AsAtO5 in Cc by r2SCAN meta-GGA -> average Bader volume per As atom 7.9 Å³, average Bader volume per At atom 15.1 Å³, average Bader volume per O atom 17.1 Å³
Lu2Co7 in R-3m by r2SCAN meta-GGA -> average Bader volume per Lu atom 13.9 Å³, average Bader volume per Co atom 13.8 Å³
Li2NiMn3O8 in P4_332 by r2SCAN+U -> average Bader volume per Li atom 3.1 Å³, average Bader volume per Ni atom 8.9 Å³, average Bader volume per Mn atom 6.6 Å³, average Bader volume per O atom 12.7 Å³
Ba6O3NF2 in C2/m by r2SCAN meta-GGA -> average Bader volume per Ba atom 26.3 Å³, average Bader volume per O atom 17.1 Å³, average Bader volume per N atom 20.7 Å³, average Bader volume per F atom 15.5 Å³
Rb2Gd4Cu4S9 in C2/m by r2SCAN meta-GGA -> average Bader volume per Rb atom 25.5 Å³, average Bader volume per Gd atom 16.4 Å³, average Bader volume per Cu atom 14.0 Å³, average Bader volume per S atom 27.6 Å³
Ti2RhAu in P4/mmm by r2SCAN meta-GGA -> average Bader volume per Ti atom 10.4 Å³, average Bader volume per Rh atom 19.6 Å³, average Bader volume per Au atom 22.0 Å³
Nb3Mo2Fe in Cmmm by r2SCAN meta-GGA -> average Bader volume per Nb atom 15.1 Å³, average Bader volume per Mo atom 18.1 Å³, average Bader volume per Fe atom 15.2 Å³
ScZrInGa in P4mm by r2SCAN meta-GGA -> average Bader volume per Sc atom 13.1 Å³, average Bader volume per Zr atom 17.5 Å³, average Bader volume per In atom 27.4 Å³, average Bader volume per Ga atom 23.3 Å³
Sr2PtHfO6 in P21/c by r2SCAN meta-GGA -> average Bader volume per Sr atom 15.9 Å³, average Bader volume per Pt atom 12.0 Å³, average Bader volume per Hf atom 9.6 Å³, average Bader volume per O atom 12.7 Å³
LiHo3Ge2O8F2 in C2/c by r2SCAN meta-GGA -> average Bader volume per Li atom 3.5 Å³, average Bader volume per Ho atom 12.6 Å³, average Bader volume per Ge atom 7.6 Å³, average Bader volume per O atom 13.8 Å³, average Bader volume per F atom 13.5 Å³
Tl2Cd3PuF12 in R-3m by r2SCAN+U -> average Bader volume per Tl atom 35.4 Å³, average Bader volume per Cd atom 14.8 Å³, average Bader volume per Pu atom 16.7 Å³, average Bader volume per F atom 16.7 Å³
Ni(BF4)F in C2/c by r2SCAN+U -> average Bader volume per Ni atom 9.0 Å³, average Bader volume per B atom 1.0 Å³, average Bader volume per F atom 14.2 Å³